First-principles data

When PbZn3STe3 (space group R3m, no. 160) (lattice parameters set to HgZn3STe3 values) is calculated with HISS, the calculated band gap is 1.3 eV. When BeOsGe (space group I4mm, no. 107) is calculated with MACE-MPA-0 (machine-learned potential), the shear modulus (Hill average) is 136.2 GPa, the Young's modulus (Hill average) is 347.0 GPa, the elastic constant C11 is 411.0 GPa, the elastic constant C12 is 169.1 GPa, the elastic constant C13 is 159.2 GPa and the elastic constant C33 is 508.6 GPa. When wolframite-type ScNbO4 is calculated with PBEsol+DMFT, the largest lasting moment of a d shell in the paramagnet is 0.043 μB and the largest instantaneous moment of a d shell is 1.352 μB. When Y4SiGe3 (space group Cm) is calculated with rev-vdW-DF2 (remark: doubtful: it includes the strain energy of another functional's geometry), the energy of mixing from YSi and YGe in the Cmcm structure is 5.609 meV/atom. When Ru5Ge (space group P2/m, no. 10) is calculated with r2SCAN+SOC, the density of states within about 0.2 eV of the Fermi level is 1.037 states/eV per atom. We ran DFT (PBEsol) on KCs2P (space group Fm-3m, no. 225) and found that its mean electron mass is 0.19 electron masses. We ran DFT (PBEsol) on NiRhAl2 (space group P3m1) and found that its density of states within about 0.2 eV of the Fermi level is 0.617 states/eV per atom, its mean Fermi velocity is 3.912 10⁵ m/s, its shear modulus (Hill average) is 63.73 GPa, its Young's modulus (Hill average) is 167.6 GPa, its elastic constant C11 is 234.5 GPa and its elastic constant C12 is 102.5 GPa. We ran rVV10 on Hf3Te2SH3Br3 (space group Cm, no. 8) (remark: doubtful) and found that its mean electron mass is 0.59 electron masses. When MgWO4 (space group Cmcm, no. 63) is calculated with DFT (r2SCAN), the lowest optical phonon at the zone centre (negative if imaginary) is 91.91 cm⁻¹, the mean lattice thermal conductivity at 300 K is 7.037 W/(m K) and the mean lattice thermal conductivity at 300 K with a single isotope of each element is 7.104 W/(m K). We ran DFT (r2SCAN) on Cu2ZnSnS3Se (space group P1, no. 1) (-1% strain applied along the [010] axis) (remark: without LO-TO splitting) and found that its top optical phonon is 334 cm⁻¹. When MgMo2O4 (space group Fd-3m) is calculated with PET-MAD-S 1.6 (machine-learned potential), the lowest optical phonon at the zone centre (negative if imaginary) is -590.9 cm⁻¹. When BaAuGe (space group P-6m2, no. 187) is calculated with hybrid DFT (HSE06), the volume is 28 Å³ per atom.